Relaxed structures from a DFT study of atomic Br adsorbed on Al-terminated Al3Ta(110) precovered with 17.9 Ta per nm²

They can include metastable forms and reference structures, such as a clean host or a free molecule. Learned potentials proposed many of the starting structures, and made any amorphous part.

A slab (Al66BrTa43), relaxed in rev-vdW-DF2 with the first 48 atoms held:
110
Lattice="10.8783 0 0 -2.7196 12.8247 0 0 0 27.5" pbc="T T F"
Al 1.36 2.138 6
Al 4.079 2.138 6
Al 6.799 2.138 6
Al 9.518 2.138 6
Al -1.36 6.412 6
Al 1.36 6.412 6
Al 4.079 6.412 6
Al 6.799 6.412 6
Al -1.36 10.687 6
Al 1.36 10.687 6
Al 4.079 10.687 6
Al 6.799 10.687 6
Al 0 0 7.36
Ta 2.72 0 7.36
Al 5.439 0 7.36
Ta 8.159 0 7.36
Ta 0 4.275 7.36
Al 2.72 4.275 7.36
Ta 5.439 4.275 7.36
Al 8.159 4.275 7.36
Al 0 8.55 7.36
Ta 2.72 8.55 7.36
Al 5.439 8.55 7.36
Ta 8.159 8.55 7.36
Al 1.36 2.138 8.72
Al 4.079 2.138 8.72
Al 6.799 2.138 8.72
Al 9.518 2.138 8.72
Al -1.36 6.412 8.72
Al 1.36 6.412 8.72
Al 4.079 6.412 8.72
Al 6.799 6.412 8.72
Al -1.36 10.687 8.72
Al 1.36 10.687 8.72
Al 4.079 10.687 8.72
Al 6.799 10.687 8.72
Ta 0 0 10.079
Al 2.72 0 10.079
Ta 5.439 0 10.079
Al 8.159 0 10.079
Al 0 4.275 10.079
Ta 2.72 4.275 10.079
Al 5.439 4.275 10.079
Ta 8.159 4.275 10.079
Ta 0 8.55 10.079
Al 2.72 8.55 10.079
Ta 5.439 8.55 10.079
Al 8.159 8.55 10.079
Al -1.357 6.409 11.448
Al 1.359 6.422 11.438
Al 4.076 6.414 11.442
Al -1.359 10.679 11.42
Al 1.359 10.687 11.441
Al 6.8 10.69 11.437
Al 1.361 2.14 11.53
Al 4.069 2.129 11.451
Al 6.801 2.137 11.452
Al 9.533 2.148 11.465
Al 6.796 6.404 11.452
Al 4.082 10.694 11.458
Al 0.012 0.027 12.778
Al 5.435 0.011 12.797
Ta 8.177 0.013 12.814
Ta 0.013 4.314 12.805
Al 2.711 4.266 12.768
Ta 5.423 4.261 12.808
Al 8.168 4.268 12.803
Al -0.001 8.547 12.763
Al 5.437 8.545 12.787
Ta 8.149 8.535 12.772
Ta 2.727 8.566 12.79
Ta -0.009 12.781 12.776
Al -1.398 10.629 14.137
Al 3.97 2.108 14.175
Al 6.806 2.138 14.197
Al 9.615 2.167 14.214
Al 6.785 6.389 14.225
Al 9.48 6.445 14.193
Al 1.371 6.482 14.187
Al 4.114 6.452 14.192
Al 6.753 10.65 14.169
Al 1.409 10.651 14.173
Al 4.083 10.699 14.239
Al 1.351 2.127 15.192
Ta 2.754 4.413 15.448
Ta 5.478 0.047 15.522
Ta 8.114 4.244 15.526
Ta 5.438 8.547 15.508
Ta -0.012 8.594 15.482
Ta 8.104 12.664 15.472
Ta -0.002 12.577 15.586
Ta 8.142 0.072 15.714
Ta 5.447 4.164 15.699
Ta -0.016 4.489 15.652
Ta 2.754 8.521 15.705
Ta 8.11 8.562 15.657
Ta 3.714 2.118 16.917
Ta 6.817 2.136 17.037
Ta 9.921 2.106 16.967
Ta 6.766 6.358 17.034
Ta 6.797 10.706 17.046
Ta 4.069 6.321 17.078
Ta -1.377 6.592 17.057
Ta 1.298 6.585 17.12
Ta -1.379 10.515 17.137
Ta 1.37 10.625 17.064
Ta 4.042 10.779 17.059
Ta 1.382 0.734 17.722
Ta 1.427 3.473 17.745
Br 2.539 5.647 19.346

A slab (Al66BrTa43), relaxed in rev-vdW-DF2 with the first 48 atoms held:
110
Lattice="10.8783 0 0 -2.7196 12.8247 0 0 0 27.5" pbc="T T F"
Al 1.36 2.138 6
Al 4.079 2.138 6
Al 6.799 2.138 6
Al 9.518 2.138 6
Al -1.36 6.412 6
Al 1.36 6.412 6
Al 4.079 6.412 6
Al 6.799 6.412 6
Al -1.36 10.687 6
Al 1.36 10.687 6
Al 4.079 10.687 6
Al 6.799 10.687 6
Al 0 0 7.36
Ta 2.72 0 7.36
Al 5.439 0 7.36
Ta 8.159 0 7.36
Ta 0 4.275 7.36
Al 2.72 4.275 7.36
Ta 5.439 4.275 7.36
Al 8.159 4.275 7.36
Al 0 8.55 7.36
Ta 2.72 8.55 7.36
Al 5.439 8.55 7.36
Ta 8.159 8.55 7.36
Al 1.36 2.138 8.72
Al 4.079 2.138 8.72
Al 6.799 2.138 8.72
Al 9.518 2.138 8.72
Al -1.36 6.412 8.72
Al 1.36 6.412 8.72
Al 4.079 6.412 8.72
Al 6.799 6.412 8.72
Al -1.36 10.687 8.72
Al 1.36 10.687 8.72
Al 4.079 10.687 8.72
Al 6.799 10.687 8.72
Ta 0 0 10.079
Al 2.72 0 10.079
Ta 5.439 0 10.079
Al 8.159 0 10.079
Al 0 4.275 10.079
Ta 2.72 4.275 10.079
Al 5.439 4.275 10.079
Ta 8.159 4.275 10.079
Ta 0 8.55 10.079
Al 2.72 8.55 10.079
Ta 5.439 8.55 10.079
Al 8.159 8.55 10.079
Al -1.359 6.409 11.445
Al 1.359 6.419 11.432
Al 4.076 6.411 11.438
Al -1.36 10.682 11.427
Al 1.359 10.688 11.44
Al 6.802 10.693 11.438
Al 1.361 2.139 11.528
Al 4.069 2.13 11.46
Al 6.799 2.138 11.459
Al 9.531 2.148 11.468
Al 6.794 6.404 11.45
Al 4.082 10.695 11.451
Al 0.015 0.041 12.786
Al 5.435 0.013 12.792
Ta 8.177 0.011 12.815
Ta 0.007 4.311 12.803
Al 2.706 4.252 12.773
Ta 5.42 4.265 12.816
Al 8.161 4.264 12.797
Al -0.001 8.547 12.768
Ta 8.15 8.538 12.772
Ta 2.726 8.565 12.779
Al 5.439 8.551 12.778
Ta -0.004 12.783 12.784
Al 3.992 2.116 14.2
Al 6.785 2.144 14.224
Al 9.609 2.167 14.243
Al 6.793 6.4 14.217
Al 9.476 6.448 14.183
Al 1.379 6.477 14.169
Al 4.111 6.455 14.174
Al -1.386 10.622 14.153
Al 1.395 10.647 14.176
Al 6.761 10.649 14.167
Al 4.085 10.694 14.221
Al 1.355 2.141 15.173
Ta 5.467 0.009 15.518
Ta 8.112 4.259 15.5
Ta 2.76 4.429 15.459
Ta 5.436 8.549 15.492
Ta -0.001 8.557 15.493
Ta 8.111 12.669 15.483
Ta -0.02 4.503 15.636
Ta -0.006 12.597 15.6
Ta 8.136 0.061 15.677
Ta 5.455 4.245 15.724
Ta 2.751 8.548 15.682
Ta 8.123 8.577 15.662
Ta 3.727 2.156 16.924
Ta 9.923 2.126 17.047
Ta 6.837 6.373 17.04
Ta 4.063 10.734 17.046
Ta 6.791 10.693 17.03
Ta 6.733 2.087 17.058
Ta 4.049 6.384 17.051
Ta -1.375 6.528 17.062
Ta 1.37 6.572 17.144
Ta -1.364 10.529 17.14
Ta 1.354 10.605 17.068
Ta 1.389 0.768 17.724
Ta 1.387 3.514 17.721
Br 8.305 2.167 19.178

A slab (Al66BrTa43), relaxed in rev-vdW-DF2 with the first 48 atoms held:
110
Lattice="10.8783 0 0 -2.7196 12.8247 0 0 0 27.5" pbc="T T F"
Al 1.36 2.138 6
Al 4.079 2.138 6
Al 6.799 2.138 6
Al 9.518 2.138 6
Al -1.36 6.412 6
Al 1.36 6.412 6
Al 4.079 6.412 6
Al 6.799 6.412 6
Al -1.36 10.687 6
Al 1.36 10.687 6
Al 4.079 10.687 6
Al 6.799 10.687 6
Al 0 0 7.36
Ta 2.72 0 7.36
Al 5.439 0 7.36
Ta 8.159 0 7.36
Ta 0 4.275 7.36
Al 2.72 4.275 7.36
Ta 5.439 4.275 7.36
Al 8.159 4.275 7.36
Al 0 8.55 7.36
Ta 2.72 8.55 7.36
Al 5.439 8.55 7.36
Ta 8.159 8.55 7.36
Al 1.36 2.138 8.72
Al 4.079 2.138 8.72
Al 6.799 2.138 8.72
Al 9.518 2.138 8.72
Al -1.36 6.412 8.72
Al 1.36 6.412 8.72
Al 4.079 6.412 8.72
Al 6.799 6.412 8.72
Al -1.36 10.687 8.72
Al 1.36 10.687 8.72
Al 4.079 10.687 8.72
Al 6.799 10.687 8.72
Ta 0 0 10.079
Al 2.72 0 10.079
Ta 5.439 0 10.079
Al 8.159 0 10.079
Al 0 4.275 10.079
Ta 2.72 4.275 10.079
Al 5.439 4.275 10.079
Ta 8.159 4.275 10.079
Ta 0 8.55 10.079
Al 2.72 8.55 10.079
Ta 5.439 8.55 10.079
Al 8.159 8.55 10.079
Al -1.359 6.411 11.446
Al 1.359 6.422 11.43
Al 4.077 6.412 11.442
Al -1.36 10.677 11.429
Al 1.358 10.687 11.443
Al 6.802 10.687 11.437
Al 1.36 2.138 11.527
Al 4.067 2.13 11.457
Al 6.799 2.138 11.452
Al 9.528 2.147 11.455
Al 6.796 6.404 11.457
Al 4.082 10.695 11.454
Al 0.01 0.019 12.772
Al 5.434 0.01 12.794
Ta 8.177 0.015 12.812
Ta 0.007 4.314 12.783
Al 2.705 4.256 12.774
Ta 5.421 4.266 12.815
Al 8.164 4.269 12.805
Al -0.001 8.545 12.772
Al 5.439 8.545 12.784
Ta 8.15 8.532 12.784
Ta 2.728 8.567 12.781
Ta -0.01 12.785 12.784
Al 3.984 2.114 14.192
Al 6.792 2.142 14.198
Al 9.619 2.16 14.187
Al 6.801 6.397 14.246
Al 1.391 6.483 14.169
Al 4.115 6.456 14.191
Al 9.476 6.451 14.194
Al -1.381 10.619 14.161
Al 1.399 10.649 14.18
Al 6.763 10.649 14.169
Al 4.095 10.709 14.23
Al 1.362 2.131 15.154
Ta 5.479 0.035 15.513
Ta 8.123 4.218 15.542
Ta 2.757 4.417 15.465
Ta 0.005 8.549 15.499
Ta 5.446 8.554 15.496
Ta 8.114 12.673 15.459
Ta -0.002 4.493 15.599
Ta 0.008 12.603 15.597
Ta 8.146 0.116 15.722
Ta 5.452 4.222 15.695
Ta 2.758 8.564 15.68
Ta 8.13 8.581 15.687
Ta 9.914 2.119 16.938
Ta 3.711 2.15 16.931
Ta 6.738 2.105 17.036
Ta 6.791 10.737 17.032
Ta 4.072 6.403 17.092
Ta 6.831 6.366 17.09
Ta 9.503 6.469 17.056
Ta 1.387 6.57 17.119
Ta -1.362 10.538 17.138
Ta 1.36 10.603 17.07
Ta 4.055 10.78 17.052
Ta 1.37 0.763 17.715
Ta 1.362 3.499 17.717
Br 5.483 6.415 19.379

A slab (Al66BrTa43), relaxed in rev-vdW-DF2 with the first 48 atoms held:
110
Lattice="10.8783 0 0 -2.7196 12.8247 0 0 0 27.5" pbc="T T F"
Al 1.36 2.138 6
Al 4.079 2.138 6
Al 6.799 2.138 6
Al 9.518 2.138 6
Al -1.36 6.412 6
Al 1.36 6.412 6
Al 4.079 6.412 6
Al 6.799 6.412 6
Al -1.36 10.687 6
Al 1.36 10.687 6
Al 4.079 10.687 6
Al 6.799 10.687 6
Al 0 0 7.36
Ta 2.72 0 7.36
Al 5.439 0 7.36
Ta 8.159 0 7.36
Ta 0 4.275 7.36
Al 2.72 4.275 7.36
Ta 5.439 4.275 7.36
Al 8.159 4.275 7.36
Al 0 8.55 7.36
Ta 2.72 8.55 7.36
Al 5.439 8.55 7.36
Ta 8.159 8.55 7.36
Al 1.36 2.138 8.72
Al 4.079 2.138 8.72
Al 6.799 2.138 8.72
Al 9.518 2.138 8.72
Al -1.36 6.412 8.72
Al 1.36 6.412 8.72
Al 4.079 6.412 8.72
Al 6.799 6.412 8.72
Al -1.36 10.687 8.72
Al 1.36 10.687 8.72
Al 4.079 10.687 8.72
Al 6.799 10.687 8.72
Ta 0 0 10.079
Al 2.72 0 10.079
Ta 5.439 0 10.079
Al 8.159 0 10.079
Al 0 4.275 10.079
Ta 2.72 4.275 10.079
Al 5.439 4.275 10.079
Ta 8.159 4.275 10.079
Ta 0 8.55 10.079
Al 2.72 8.55 10.079
Ta 5.439 8.55 10.079
Al 8.159 8.55 10.079
Al 9.529 2.143 11.45
Al -1.36 6.414 11.443
Al 1.361 6.423 11.425
Al 4.079 6.41 11.441
Al -1.359 10.675 11.436
Al 1.357 10.69 11.445
Al 6.803 10.685 11.44
Al 1.36 2.136 11.528
Al 4.066 2.131 11.463
Al 6.798 2.138 11.453
Al 6.797 6.404 11.458
Al 4.083 10.697 11.451
Al 0.013 0.009 12.77
Al 5.431 0.011 12.798
Ta 8.178 0.009 12.81
Ta 0.007 4.314 12.759
Al 2.706 4.255 12.782
Ta 5.422 4.263 12.82
Al 8.164 4.265 12.797
Al 0.003 8.547 12.779
Al 5.442 8.548 12.782
Ta 8.154 8.529 12.795
Ta 2.73 8.573 12.773
Ta -0.011 12.787 12.79
Al 3.98 2.116 14.21
Al 6.788 2.131 14.201
Al 9.621 2.15 14.174
Al 6.794 6.396 14.242
Al 9.468 6.449 14.187
Al 1.398 6.485 14.158
Al 4.121 6.468 14.179
Al -1.372 10.611 14.181
Al 6.775 10.639 14.179
Al 1.386 10.654 14.185
Al 4.095 10.712 14.224
Al 1.363 2.14 15.188
Ta 5.477 0.033 15.523
Ta 8.11 4.206 15.523
Ta 2.771 4.437 15.479
Ta -0.006 4.487 15.541
Ta 0.003 8.509 15.517
Ta 5.455 8.561 15.497
Ta 8.121 12.674 15.457
Ta 0.009 12.627 15.614
Ta 8.143 0.08 15.708
Ta 5.444 4.209 15.723
Ta 2.754 8.597 15.66
Ta 8.146 8.553 15.719
Ta 9.87 2.125 16.919
Ta 6.761 2.106 17.037
Ta 3.666 2.178 16.961
Ta 4.087 6.492 17.024
Ta 6.806 10.718 17.046
Ta 6.848 6.328 17.053
Ta 9.49 6.33 17.1
Ta 1.405 6.509 17.093
Ta -1.359 10.551 17.139
Ta 1.355 10.626 17.073
Ta 4.062 10.755 17.059
Ta 1.333 0.771 17.725
Ta 1.257 3.51 17.745
Br 0.185 5.692 19.379

A slab (Al66BrTa43), relaxed in rev-vdW-DF2 with the first 48 atoms held:
110
Lattice="10.8783 0 0 -2.7196 12.8247 0 0 0 27.5" pbc="T T F"
Al 1.36 2.138 6
Al 4.079 2.138 6
Al 6.799 2.138 6
Al 9.518 2.138 6
Al -1.36 6.412 6
Al 1.36 6.412 6
Al 4.079 6.412 6
Al 6.799 6.412 6
Al -1.36 10.687 6
Al 1.36 10.687 6
Al 4.079 10.687 6
Al 6.799 10.687 6
Al 0 0 7.36
Ta 2.72 0 7.36
Al 5.439 0 7.36
Ta 8.159 0 7.36
Ta 0 4.275 7.36
Al 2.72 4.275 7.36
Ta 5.439 4.275 7.36
Al 8.159 4.275 7.36
Al 0 8.55 7.36
Ta 2.72 8.55 7.36
Al 5.439 8.55 7.36
Ta 8.159 8.55 7.36
Al 1.36 2.138 8.72
Al 4.079 2.138 8.72
Al 6.799 2.138 8.72
Al 9.518 2.138 8.72
Al -1.36 6.412 8.72
Al 1.36 6.412 8.72
Al 4.079 6.412 8.72
Al 6.799 6.412 8.72
Al -1.36 10.687 8.72
Al 1.36 10.687 8.72
Al 4.079 10.687 8.72
Al 6.799 10.687 8.72
Ta 0 0 10.079
Al 2.72 0 10.079
Ta 5.439 0 10.079
Al 8.159 0 10.079
Al 0 4.275 10.079
Ta 2.72 4.275 10.079
Al 5.439 4.275 10.079
Ta 8.159 4.275 10.079
Ta 0 8.55 10.079
Al 2.72 8.55 10.079
Ta 5.439 8.55 10.079
Al 8.159 8.55 10.079
Al 9.526 2.145 11.447
Al 1.361 6.421 11.427
Al 4.077 6.407 11.443
Al 9.515 6.417 11.443
Al -1.356 10.677 11.435
Al 1.359 10.688 11.447
Al 6.804 10.686 11.442
Al 1.357 2.138 11.53
Al 4.064 2.13 11.464
Al 6.797 2.139 11.451
Al 6.794 6.406 11.459
Al 4.085 10.692 11.452
Ta -0.009 4.322 12.748
Al 0.013 0.011 12.756
Al 5.435 0.009 12.79
Ta 8.18 0.01 12.815
Al 2.696 4.239 12.799
Ta 5.42 4.266 12.815
Al 8.158 4.268 12.797
Al 0.003 8.544 12.777
Al 5.442 8.548 12.786
Ta 8.155 8.534 12.793
Ta 2.729 8.56 12.78
Ta -0.008 12.789 12.8
Al 4.001 2.118 14.208
Al 6.8 2.143 14.198
Al 9.642 2.158 14.173
Al 4.124 6.447 14.183
Al 6.804 6.404 14.243
Al 1.396 6.465 14.165
Al 9.483 6.453 14.188
Al -1.366 10.618 14.18
Al 1.403 10.646 14.188
Al 6.779 10.64 14.183
Al 4.1 10.692 14.221
Al 1.409 2.123 15.278
Ta 8.135 12.685 15.434
Ta 5.49 0.012 15.502
Ta 8.127 4.222 15.523
Ta 0.001 4.447 15.535
Ta 2.791 4.419 15.513
Ta 0.013 8.534 15.509
Ta 5.457 8.558 15.508
Ta 0.031 12.607 15.644
Ta 8.155 0.092 15.697
Ta 5.473 4.236 15.729
Ta 2.758 8.531 15.674
Ta 8.147 8.559 15.719
Ta 9.902 2.128 16.936
Ta 3.834 2.128 16.969
Ta 6.726 2.076 17.028
Ta 4.089 10.714 17.039
Ta -1.348 6.365 17.067
Ta 4.088 6.426 17.055
Ta 6.843 6.414 17.064
Ta 1.356 6.518 17.132
Ta -1.361 10.572 17.148
Ta 1.397 10.597 17.073
Ta 6.853 10.794 17.058
Ta 1.267 0.672 17.757
Ta 1.284 3.612 17.753
Br 2.824 2.14 19.472
